Simulation summary

crystal & space group & case & method & remark & result \\
\hline
wurtzite aluminum nitride & - & ($\mathrm{Zn_{Al}}$ + $\mathrm{C_{N}}$) complex, charge 0, atom: C with 3 Al at 1.94 Å and 1 Zn at 2.24 Å, part of the defect & r2SCAN meta-GGA & the ground state's spin is unsure & ground-state Bader charge of C -1.93 e \\
aminated m-HfO$_2$(001) with 3.8 bridging NH$_2$/nm² and 3.8 bridging OH/nm² & - & C atom (in CHO2; bonded to H and 2 O) of reacted HCOOH (split into CHO2 (on Hf) and H (on N)), 0.95 nm⁻² coverage & r2SCAN on r2SCAN+rVV10 geometries & the surface is metastable, as it has a lower form; other products may be lower & Bader charge on C in the ground state 1.70 e \\
H_fcc/Ru(0001) at θ_H = 1 & - & C atom (bonded to F, and to 3 Ru of the surface) of intact adsorbed CF, 0.99 nm⁻² coverage & r2SCAN on r2SCAN+rVV10 geometries & at best metastable, as a reacted form is lower; a bond of the surface opens & Bader charge on C in the ground state 0.28 e; C Bader charge (core-hole state, incl. hole charge) -0.25 e; adsorbate Bader electron gain in the core-hole state (overstates charge transfer) 1.24 \\
excess carbon atom in a-Ru$_{70}$Ta$_{30}$ & - & in one cell, at the highest saddle of the easiest endless path, with nearby atoms Ru 1.98, Ru 1.98, Ru 2.04, Ru 2.09, Ta 2.21, Ta 2.55 Å away & r2SCAN meta-GGA & a learned potential made the glass & q$_{Bader}$(C) -1.01 e; approximate partial molar volume of carbon (per atom) 5.9 Å^3; largest displacement of any host atom (here Ta) 0.36 Å \\
pristine palladium (111) substrate & - & C atom (bonded to H and 2 C, and to Pd of the surface) of intact adsorbed hexafluoroacetylacetone (enol), 0.95 nm⁻² coverage & r2SCAN on r2SCAN+rVV10 geometries & - & Bader charge on C in the ground state -0.04 e; C Bader charge (core-hole state, incl. hole charge) -1.15 e; adsorbate Bader electron gain in the core-hole state (overstates charge transfer) 0.82 \\
bare (100) face of TiN & - & C atom (in C9H24N3Zr; bonded to 2 H, N and C; C-N 1.45 Å, C-C 1.53 Å; one of 2 alike) of the adsorbed product of the step Zr(NEtMe)4 → Zr(NEtMe)3* + NEtMe*, 0.86 nm⁻² coverage & r2SCAN on r2SCAN+rVV10 geometries & the product may have lower forms; the hole is probably overscreened in this small cell & C Bader charge (core-hole state, incl. hole charge) -0.74 e; adsorbate Bader electron gain in the core-hole state (overstates charge transfer) 0.67 \\
bare Al(111) & - & C atom (in CO; bonded to O, and to Al of the surface) of the adsorbed product of the step W(CO)6 → W(CO)5* + CO*, coverage 0.91 per nm² & r2SCAN on r2SCAN+rVV10 geometries & the product may have lower forms & Bader charge on C in the ground state 0.66 e; C Bader charge (core-hole state, incl. hole charge) 0.00 e; adsorbate Bader electron gain in the core-hole state (overstates charge transfer) 1.11 \\
clean silicon (111) surface with its 2×2 adatom–rest-atom reconstruction & - & C atom (in C2H4O2; bonded to 2 O and C, and to Si of the surface) of reacted acetic acid (inserted into a surface Si-Si bond), 0.65 nm⁻² coverage & r2SCAN on r2SCAN+rVV10 geometries & the real surface's full reconstruction is left out; other products may be lower & Bader charge on C in the ground state 0.47 e; C Bader charge (core-hole state, incl. hole charge) -0.26 e; adsorbate Bader electron gain in the core-hole state (overstates charge transfer) 0.45 \\
a-Si$_3$N$_4$ with 4.3 NH$_2$/nm² and 4.3 NH/nm² & - & C atom (in C11H20O2; bonded to 4 C; C-C 1.53 to 1.57 Å) of reacted 2,2,6,6-tetramethyl-3,5-heptanedione (enol) (inserted into a surface Si-N bond), 0.43 nm⁻² coverage & r2SCAN on r2SCAN+rVV10 geometries & one small patch, and a learned potential made the glass; the surface is metastable, as it has a lower form; other products may be lower & Bader charge on C in the ground state 0.09 e; C Bader charge (core-hole state, incl. hole charge) -0.95 e; adsorbate Bader electron gain in the core-hole state (overstates charge transfer) 0.20 \\
titanium disilicide & Cmcm & interstitial C diffusion, at the highest-energy saddle point for 3D diffusion, C coordinated by 3 Si and 2 Ti & r2SCAN meta-GGA & - & C Bader charge -2.66 e; C Bader volume 13.6 Å^3 \\
bare diamond(100), with symmetric dimers (2×1) & - & surface C atom (bonded to 3 C, and to Si of the adsorbate; 0.2 Å above the adsorbate-free surface's top heavy atom) beside reacted SiMe3(NMe2) (split into C4H12NSi (on C) and CH3 (on C)), coverage 0.99 per nm² & r2SCAN on r2SCAN+rVV10 geometries & other products may be lower & Bader charge on C in the ground state -0.63 e; C Bader charge (core-hole state, incl. hole charge) -1.17 e \\
pristine tantalum (110) substrate & - & C atom (in CH3; bonded to 3 H, and to 3 Ta of the surface) of the adsorbed product of the step GaMe3 → GaMe2* + Me*, 0.81 nm⁻² coverage & r2SCAN on r2SCAN+rVV10 geometries & the product may have lower forms & Bader charge on C in the ground state -0.67 e; C Bader charge (core-hole state, incl. hole charge) -1.35 e; adsorbate Bader electron gain in the core-hole state (overstates charge transfer) 0.58 \\